First-principles data

Within r²SCAN+rVV10//rev-vdW-DF2, the dissociation of adsorbed Co(CH3CH(CH2)NC(CH3)NCH(CH3)CH3) into adsorbed Co and adsorbed CH3CH(CH2)NC(CH3)NCH(CH3)CH3 on Al/Co-terminated CoAl(110) (remark: the same calculation in rev-vdW-DF2 missed its lab check; the energy of spin polarization is rev-vdW-DF2's; the program warned about an electronic state; may be too high, as its change with spin is borrowed; the barrier may be far too high, as the path may not begin at the reactant's lowest pose; DFT didn't follow the whole path; the slab's lower magnetic state isn't used) is found to have a forward activation barrier from the adsorbed reactant of 0.79 eV.

Within r²SCAN-D4//ωB97X-D3(BJ), the gas-phase dissociative ionization e⁻ + AlFCl → AlCl⁺ + F + 2 e⁻ (remark: not checked against measurements) is found to have a thermochemical onset at 0 K of 13.88 eV.

atomic O on CO-precovered Rh(111) (9.9 CO/nm²) (1.01 nm² cell) was studied in RPBE//rev-vdW-DF2 (remark: the same calculation in rev-vdW-DF2 missed its lab check on clean surfaces), where its energy of formation from H2O(g) and H2(g) equals 1.30 eV and its weakening of adsorption relative to the clean surface (positive if weaker) equals 0.69 eV.

Within HSE06 on r²SCAN geometries, an In atom (bonded to 6 O at 2.12 to 2.33 Å) in amorphous In-Ga-Zn-O (In:Ga:Zn = 1:1:4) (defect-free, quenched sample 2) (remark: such values missed their lab check, which had only other elements; a learned potential made the glass) is found to have a C_Q (e²qQ/h) of ¹¹⁵In of -156 MHz.

Within rev-vdW-DF2//r²SCAN+rVV10, the removal of one surface atom as TiCl4(g) on TiO2(101) (anatase, initially bare) after HCl adsorption to a surface coverage of 7.8 per square nanometer (1.16 nm² cell) (remark: not checked against measurements; an upper bound) is found to have a removal energy of the most easily removed site found, with surface species providing any ligands of 1.51 eV.

Within HSE06 on r²SCAN geometries, an In atom (bonded to 5 O and 1 H; to 6 O without the defect; 2.04 Å from the defect) at an O vacancy holding one H (charge +1; as H on metal; the missing O was bonded to 2 In and 2 Zn; nearest metals Zn at 1.7 Å, Zn at 2.0 Å, In at 2.1 Å, In at 3.0 Å and In at 3.5 Å) in amorphous phase of InGaZnO4 (270 K/ps quench) (remark: such values missed their lab check, which had only other elements; a learned potential made the glass) is found to have a C_Q (e²qQ/h) of ¹¹⁵In of 279 MHz.

Within r²SCAN+rVV10, a free-standing (0001) film of 4 cation layers cut from wurtzite (P63mc) AlN (2×2 cell, with 1 × (N³⁻ added on the positive face and N³⁻ taken off on the negative face) per 33 Å² cell) (remark: not checked against measurements) is found to have a ⟨d_bond⟩ in cation layer 1 from the P+ face of 1.898 Å, a ⟨d_bond⟩ in cation layer 2 from the P+ face of 1.890 Å, a ⟨d_bond⟩ in cation layer 3 from the P+ face of 1.882 Å and a ⟨d_bond⟩ in cation layer 4 from the P+ face of 1.817 Å.

Within DFT (PBEsol), Cu65Si35 in amorphous form (melt-quenched) (remark: a learned potential made the glass) is found to have a density of states at the Fermi level of 0.27 states/(eV atom).

Within transition-state theory on optB88-vdW//r²SCAN+rVV10 (no better than guessing on published processes), the initial uptake of tricarbonyl(cycloheptatriene)molybdenum after the inhibitor butanal (100 Pa; a layer with a one-molecule gap in each cell wherever it stays) on adsorbate-free Mo(110) against non-crystalline Si3N4 with 4.3 NH2 and 4.3 NH per square nanometre (precursor at 10 Pa) (remark: r2SCAN+rVV10 missed its lab check on sticking probabilities; first steps on ideal surfaces, not a film's selectivity; one patch of a glass that a learned potential made; the slab has a lower form; this approach missed its lab check on selectivity; uptake on Mo(110) is rough) is found to have a log10 of the relative uptake rate on Mo(110) versus Si3N4 at 150 °C of -21.4, a log10 of the relative uptake rate on Mo(110) versus Si3N4 at 250 °C of -17.8 and a log10 of the relative uptake rate on Mo(110) versus Si3N4 at 350 °C of -15.4.

Within transition-state theory on rev-vdW-DF2//r²SCAN+rVV10, (cyclopentadienyl)tris(dimethylamido)hafnium adsorbed on a full inhibitor layer of acetylacetone (enol) (bound by Hacac → C5H7O2* + ½ H2; 2.5 per nm²) on clean Ru(0001) surface (1.57 nm² cell, gas at 10 Pa) (remark: not checked against measurements; with estimated vibrations) is found to have a log10(equilibrium coverage) of the molecularly adsorbed species at 250 °C, as a fraction of sites and with reactions neglected of -7.8.

Within hybrid DFT (HSE06), an In-for-Pb substitution (In(Pb)) in tetragonal PbTiO3 (remark: a further charge may be stable; not checked against measurements) is found to have a maximum stable charge state of 1 e and a lower end of the stable charge-state range of -1 e.

The reaction O-H* + O-AlCl2* → (O)2AlCl* + HCl (later ligand exchange; following O-H* + AlCl3 → O-AlCl2* + HCl; the grafted Al is bonded to one O and one OH of the surface) on amorphous SiO2 surface bearing 4.1 OH groups per nm² (1.45 nm² cell) was studied in transition-state theory on ωB97M-V//r²SCAN+rVV10 with a CCSD(T) cluster correction (remark: r2SCAN+rVV10 missed its lab check on barriers; one patch of a glass that a learned potential made; the products lie above the transition state), where its decadic logarithm of the kinetic constant for passing over the barrier, k in s⁻¹, at 100 °C equals -3.6, its decadic logarithm of the kinetic constant for passing over the barrier, k in s⁻¹, at 200 °C equals 0.0, its decadic logarithm of the kinetic constant for passing over the barrier, k in s⁻¹, at 300 °C equals 2.3 and its decadic logarithm of the kinetic constant for passing over the barrier, k in s⁻¹, at 400 °C equals 4.0.

delta3-MoN was studied in optB88-vdW//rev-vdW-DF2 (remark: not checked against measurements), where its harmonic formation enthalpy at 298 K relative to solid Mo and gaseous N2 at 1 bar equals -0.575 eV/atom.

the gas-phase dissociation CoMe(CO)4⁺ → CoMe(CO)3⁺ + CO was studied in ωB97M-V//ωB97X-D3(BJ) (remark: not checked against measurements; far from the other functionals; the double hybrid and the other functionals disagree), where its dissociation energy (T = 0 K) equals 0.77 eV.

Within ωB97X-D3(BJ), gaseous BMe2(OEt) (name: ethoxydimethylborane) is found to have an energy of zero-point vibrations of 4.071 eV.

Within r²SCAN+rVV10, Si(nPr)(OMe)3 adsorbed on bare Co(0001) (coverage 0.68 per nm², intact) is found to have a Q_Bader(adsorbate), net of -0.05 e, a Δφ upon adsorption of -1.14 eV and an adsorbate spin magnetic moment from Hirshfeld partitioning (absolute value) of 0.07 μB.

Within transition-state theory on optB88-vdW//r²SCAN+rVV10, tetrakis(ethylmethylamido)hafnium adsorbed on a full inhibitor layer of pyridine (bound by pyridine → C5H4N* + ½ H2; 4.7 per nm²), less one molecule per cell, on clean W(110) surface (1.48 nm² cell) (remark: not checked against measurements; with estimated vibrations) is found to have an activation energy for molecular desorption from the Arrhenius equation at 250 °C of 1.04 eV, a log10 of the first-order rate constant for molecular desorption in s⁻¹ at 150 °C of 8.1, a log10 of the first-order rate constant for molecular desorption in s⁻¹ at 250 °C of 10.5 and a log10 of the first-order rate constant for molecular desorption in s⁻¹ at 350 °C of 12.0.

Within LC-ωPBE-D3(BJ)/SMD//B3LYP-D4, the aqueous cleavage of the Si-N bond of SiH-NH at a corner of the cage Si4(NH)6, whose other corners bear H (a cluster model of silicon nitride) by HF (3 further explicit waters, etchant at 1 mol/L, an alternative to the lowest path found, direct path with no adduct) (remark: this method missed its lab check; the vibrations don't confirm a saddle; ωB97M-V's Si-N barriers are far below those from measured etch rates) is found to have a maximum Gibbs energy rise from the reactants or any minimum to a later transition state at 25 °C of 16.3 kJ mol⁻¹.

Within scalar-relativistic ωB97M-V, an isolated pair of neutral Cl and Ca atoms (lowest electronic state found, head-on collision, by centre-of-mass energy) (remark: not checked against measurements) is found to have a distance of closest approach r0 at E = 1 eV of 1.776 Å, a distance of closest approach r0 at E = 3 eV of 1.702 Å, a distance of closest approach r0 at E = 10 eV of 1.531 Å, a distance of closest approach r0 at E = 30 eV of 1.279 Å, a distance of closest approach r0 at E = 100 eV of 0.963 Å and a distance of closest approach r0 at E = 300 eV of 0.714 Å.

Within transition-state theory on rev-vdW-DF2//r²SCAN+rVV10 (no better than guessing on published processes), the initial uptake of tricarbonyl(trimethylenemethane)ruthenium after the inhibitor trimethoxy(propyl)silane (100 Pa; a layer with a one-molecule gap in each cell wherever it stays) on amorphous Si3N4 surface with 4.3 NH2 and 4.3 NH groups per nm², as against an amorphous SiO2 surface with 4.1 OH groups per nm² (precursor at 10 Pa) (remark: this method missed its lab check on sticking probabilities; first steps on ideal surfaces, not a film's selectivity; one patch of a glass that a learned potential made; the limits are for a further step that takes 1 s or no time; the reference surface relaxed to a lower form; the slab has a lower form; this approach missed its lab check on selectivity) is found to have a lower limit of lg(r_Si3N4/r_SiO2) at 150 °C of -6.4, a lower limit of lg(r_Si3N4/r_SiO2) at 250 °C of -6.5, a lower limit of lg(r_Si3N4/r_SiO2) at 350 °C of -5.2, an upper bound on log10(r_Si3N4/r_SiO2) at 150 °C of -1.2, an upper bound on log10(r_Si3N4/r_SiO2) at 250 °C of 1.4 and an upper bound on log10(r_Si3N4/r_SiO2) at 350 °C of 3.4.

A B atom (in B2H6; bonded to 4 H, and to Hf of the surface) of reacted B2H6 (rearranged) on bare monoclinic HfO2(-111) (coverage 0.76 per nm²) was studied in PBEsol ΔSCF on r²SCAN+rVV10 geometries (remark: its lab check passed, but had no case like this; other products may be lower), where its EB(B 1s) (adsorbate-free surface E_vac = 0, calibrated to one experimental line) equals 193.79 eV.

Within LC-ωPBE-D3(BJ)/SMD//B3LYP-D4, the bond-cleaving attack of water, assisted by H3PO4, on the Si–O bond of the SiON cluster model Si(NH2)3-OSiH3 in the aqueous phase (3 further explicit waters, etchant at 1 mol/L, associative path) (remark: this method missed its lab check) is found to have a Gibbs free energy of the reactant complex relative to the separated reactants at 25 °C of -15.7 kJ mol⁻¹, a ΔG of TS1 for Si-O bond formation at 25 °C with respect to the separate reactants of 10.4 kJ mol⁻¹, a ΔG for forming the first intermediate, an adduct, from the separate reactants at 25 °C of -14.7 kJ mol⁻¹, a G_rel of the 2nd TS (H transfer, 25 °C, reference: reactants at infinite separation) of -5.4 kJ mol⁻¹, a second-intermediate free energy referenced to the free reactants (adduct, 25 °C) of -7.2 kJ mol⁻¹ and a Gibbs free energy of the third intermediate (adduct) relative to the separated reactants at 25 °C of -71.0 kJ mol⁻¹.

Within PBEsol + transition-state theory with r²SCAN vibrations, atomic Si(ads) on the Si-terminated (211) plane of CuAl2-type Ta2Si (top atoms shifted to the lowest form found in the cut's own cell) (remark: the same calculation in r2SCAN missed its lab check on pure metals' adatoms; a lower path may exist; this form of the face wouldn't be stable in equilibrium) is found to have a log10 of the defect diffusion coefficient in cm²/s at 300 °C perpendicular to [-111] of -17.1.

An unsupported (110) film with a thickness of 1.84 nm, made of CuAl2 in I4/mcm (17 atomic layers, both faces Al-terminated and cut 1.35 Å above the next Al layer, with 4.9 N atoms/nm² adsorbed in an ordered layer on the top face) was studied in DFT (r2SCAN), where its relaxed interlayer spacing d_1,2 (layers numbered from the top) equals 1.236 Å, its relaxed interlayer spacing d_2,3 (layers numbered from the top) equals 0.994 Å and its relaxed interlayer spacing d_3,4 (layers numbered from the top) equals 0.827 Å.